Computed values

[DFT-PBEsol] Sn2PbSi (space group P-4m2), on the lattice of Sn2GeSi: minimum optical phonon frequency ω_min at the Γ point (imaginary modes negative) = -37.13 cm⁻¹
[DFT-r2SCAN] CaMnO3 (space group Pnma), spins ferromagnetic: V/N = 10 Å^3/atom
[DFT-PBE] L12 ScGa3 (space group Pm-3m), on the lattice of ScAl3: elastic stiffness c44 = 35.79 GPa, Poisson's ratio from the Hill-averaged bulk and shear moduli = 0.288, longitudinal sound velocity v_l (polycrystalline) = 4.566 km s⁻¹, polycrystalline transverse sound velocity = 2.491 km s⁻¹, Debye temperature derived from elastic moduli = 319.8 K
[HSEsol] ScTeCl, ultrathin sheet, +2% uniaxial strain along a shortest lattice vector, other dimensions held: conduction band minimum below the vacuum level = 4.6 eV
[DFT (LDA)] Ag2PbSnS5 (space group P3m1): V/N = 20 Å^3/atom
[DFT-PBEsol] PdNiGeSi (space group Pmn21), -0.8% biaxial strain in the (001) plane: lattice parameter a = 3.419 Å, lattice parameter b = 5.413 Å, unit-cell parameter c = 5.965 Å, density ρ = 7.999 g/cm3, mean nearest-neighbor separation = 2.359 Å, shortest Ge–X distance (X in the first shell) = 2.397 Å
[PBE+U] Li3Ni2NbO6 (space group C2/m): largest on-site spin moment = 1.770 μB
[LAK] Ag6STeI2 (space group C2), -2.25% uniaxial strain along [001], other dimensions held: calculated VBM–CBM gap = 1.1 eV
[SevenNet-0 (machine-learned potential)] VSe2, ultrathin sheet, +2.4% biaxial strain in its plane (remark: not the ground state): minimum optical phonon frequency ω_min at the Γ point (imaginary modes negative) = 112.2 cm⁻¹
[revPBE] Sr2PdO3 (space group Immm): calculated VBM–CBM gap = 0.2 eV
[optB88-vdW] α-Hf: D(E) averaged from about 0.2 eV below to about 0.2 eV above E_F = 0.793 states/eV per atom, mean Fermi speed = 4.004 10⁵ m/s
[DFT-PBEsol] CdPbTe2 (space group P3m1): calculated VBM–CBM gap = 0.7 eV